{"formula": "orthorhombic ScAlN₂(110) [wurtzite (10-10)] with a cubic Rb₂O(110) overlayer", "xc": "r2SCAN+rVV10", "work of interfacial separation [J m-2]": 2.00, "minimum atom–atom distance between film and substrate [Å]": 1.99, "interface dipole Δ [eV]": -2.02}
{"formula": "orthorhombic AlInN₂(110) [wurtzite (10-10)] with a tetragonal Hf₂Si(101) overlayer", "xc": "r2SCAN+rVV10", "remark": "this method failed a lab check: work of separation", "work of interfacial separation [J m-2]": 2.49}
{"formula": "C-terminated MoC(0001) (tungsten carbide structure)/Au(001) interface", "xc": "r2SCAN+rVV10", "work of separation (WoS) [J m-2]": 2.58, "work of adhesion (lesser of the work of separation and twice the metal surface energy) [J m-2]": 2.58, "interface spacing [Å]": 1.71}
{"formula": "rhombohedral NiTiO₃(0001) with a rhombohedral MgPdF₆(0001) overlayer", "xc": "r2SCAN+rVV10", "work of interfacial separation [J m-2]": 1.51, "minimum atom–atom distance between film and substrate [Å]": 2.04, "interface dipole Δ [eV]": 3.83}